Calculated properties

- Ga$_8$GePt$_6$ (R-3): r2SCAN+SOC theoretical bandgap 0.00 eV
- Pd2Ni (Immm), (110) surface, 10.8 Å film: PBEsol+DMFT theoretical bandgap 0.00 eV
- Na$_2$Ni$_2$S$_4$Ti (C2/m): DFT-HSE06 theoretical bandgap 0.00 eV
- Ag3InSn2 (Cmcm): DFT-HSE06 theoretical bandgap 0.00 eV
- UReB4 (Cmmm): DFT-HSE06 theoretical bandgap 0.00 eV
- half-Heusler GePdZr (110), 6.5 Å thick film: HISS theoretical bandgap 0.00 eV
- Mo$_2$Ta$_3$W, slab cut parallel to the (100) plane, ≈9-Å-thick layer, indices in the ordered crystal's lattice basis: TM theoretical bandgap 0.00 eV
- FeGaMn$_2$ (110) (Fm-3m), 4.1 Å thick film: HSE12 theoretical bandgap 0.00 eV